First-principles data

Calculations on orthorhombic AsCuZr₃ in Cmcm, no. 63 with PET-MAD-S 1.6 (machine-learned potential) yield a bulk modulus of 105 GPa. Calculations on orthorhombic Co₃V₂ in Cmcm, no. 63 with PET-OMat-S (machine-learned potential) yield a bulk modulus of 195 GPa. With r2SCAN, we obtain for Ca2Al2SiGeO8F2 in C2 a bulk modulus of 132 GPa. Calculations on cubic perovskite AgO₃Ta (on the lattice of KTaO3) with PET-OMat-S (machine-learned potential) yield a bulk modulus of 186 GPa.